| Compound | Symmetry | Functional | K_0 [GPa] |
|---|---|---|---|
| Hf2MoAl3 | R-3m | PBEsol | 144 |